1. reaction Ni(iPr-amd)2* → Ni(iPr-amd)* + iPr-amd* on Al/Ni-terminated NiAl(110) precovered with 3.0 C2H5 per nm², 1.64 nm² cell, iPr-amd: N,N'-diisopropylacetamidinate: rev-vdW-DF2 (remark: this method missed its lab check on clean surfaces' barriers; the surface itself rearranges; any barrier to entering the layer is left out; DFT didn't follow the whole path) ETS − E(gas-phase reactant) -0.94 eV
2. dissociation of aqueous [Ge(H2PO4)2(OH)2(H2O)] into H⁺ and [Ge(H2PO4)2(OH)3]⁻, ligand, in any protonation state: phosphate: r2SCAN-D4/SMD//B3LYP-D4 with no outer waters and a literature proton hydration energy (remark: the same calculation in ωB97M-V/SMD missed its lab check; the method's mean absolute error on like measurements is 4.0 log units) negative base-10 logarithm of the acid dissociation constant at 25 °C -3.4
3. Mg on Hf's site near the interface of amorphous HfO2 on amorphous SiO2, 0.2 Å into the amorphous SiO2 from interface 2, at a site bonded to 7 O: HSE06 (remark: one site in one model; a metastable level; not converged with the cell's size; this method missed its lab check) (-1/-2) charge transition level above the VBM of amorphous HfO2 0.84 eV, (-1/-2) charge transition level below the CBM of amorphous HfO2 4.71 eV, (-1/-2) charge transition level above the VBM of amorphous SiO2 1.31 eV, (-1/-2) charge transition level below the CBM of amorphous SiO2 6.16 eV
4. Si(111) surface with each topmost Si atom capped by a single OH, etch step (*Si)3Si(OH) + HF(g) + HF(g) → (*Si)2SiF(OH) + *SiH + HF(g) (HF breaking the Si-Si back bond, with a second HF as the proton's relay), simulation box with 1.15 nm² in-plane area: transition-state theory on HSE06-D3(BJ)//r2SCAN+rVV10 with a CCSD(T) cluster correction (remark: r2SCAN+rVV10 missed its lab check on barriers) log10 of the forward rate constant (s⁻¹) at 25 °C, starting from the adsorbed reactant -24.9, log10 of the forward rate constant (s⁻¹) at 250 °C, starting from the adsorbed reactant -8.1, log10 of the forward rate constant (s⁻¹) at 600 °C, starting from the adsorbed reactant 0.9
5. Al,P co-doped antipolar orthorhombic Pbca HfO2 with 6.25% Al and 6.25% P on the cation sites, no applied stress, one SQS realization with cell contents Hf28Al2P2O64: r2SCAN+rVV10 CN_eff(Al) 4.9, average bond length lav of Al 1.919 angstrom, CN_eff(Hf) 6.6, average bond length lav of Hf 2.123 angstrom, CN_eff(P) 4.0, average bond length lav of P 1.562 angstrom
6. amorphous In-Ga oxide (In:Ga = 2:1), O atom (bonded to 1 In and 2 Ga; 3.97 Å from the defect) at interstitial H (charge -1; as a hydroxyl; nearest metals In at 2.4 Å, In at 2.5 Å, In at 2.5 Å, In at 2.6 Å and Ga at 3.0 Å): LAK on r2SCAN geometries (remark: such values missed their lab check; a learned potential made the glass; metals trap two of the electrons, and in HSE06 such forms are almost never as stable as charge +1; includes a lasting rearrangement of the glass) NQCC C_Q for ¹⁷O 3.70 MHz
7. orthorhombic TiSi (space group #62), yttrium diffusing by the vacancy mechanism, replacing titanium, paired with a titanium vacancy, with b < c < a: PBEsol on r2SCAN geometries (remark: not checked against measurements) solute–vacancy binding energy (positive = attractive) 0.09 eV
8. GaN, Ca_Ga–F_i, charge -2, Cs symmetry, local vibrational mode: the 3rd highest of 8 found about its light atoms, mostly of atoms other than the defect's F: HSE06 at r2SCAN's lattice (remark: further local modes may be missing) harmonic vibrational frequency 788 1/cm
9. α-Al2O3 (space group #167), Ga_Al–Y_Al, minimum-energy configuration at every charge state: DD-r2SCAN (remark: not checked against measurements) charge-state +1 relaxation volume, Fermi level pinned to the valence band edge 16.9 Å³, Ω_rel for q = +1 with EF at the conduction-band minimum 24.9 Å³
10. AlAs (F-43m) with Si on 3.12% of the Al sites (6.8×10²⁰ cm⁻³), periodic array of neutral dopants, at the undoped r2SCAN lattice, no spin-orbit coupling: HSE06 on r2SCAN geometries (remark: this method missed its lab check) Fermi energy measured from the top of the valence band 2.361 eV, optical m* for n-type carriers 0.425 m0, bare plasma energy 1.49 eV
11. bixbyite In2O3, point defect Cd_In, charge +1, spin 1, on the In site with 6 O at a mean 2.19 Å, about C2 symmetry, nucleus: In with 6 O at 2.13 to 2.22 Å, 4.33 Å from the atom with the most spin, mean of 2 alike: HSE06 (remark: a lower, rearranged state exists) CQ(¹¹⁵In) -109 MHz, asymmetry parameter of the electric-field-gradient (EFG) tensor 0.71, Voronoi spin population of the atom -0.001 electrons, integrated s spin density inside the atomic PAW sphere -0.002 electrons, l = 1 component of the spin population in the atom's PAW sphere -0.001 electrons, d-projected spin magnetization within the atom's PAW sphere 0.002 electrons
12. amorphous In-Ga-Zn oxide (In:Ga:Zn = 1:4:1), Ga atom (bonded to 4 O at 1.81 to 1.86 Å), defect-free, quenched sample 8: r2SCAN with semicore states (remark: such values missed their lab check; a learned potential made the glass) nuclear quadrupole coupling constant C_Q of ⁷¹Ga 19.2 MHz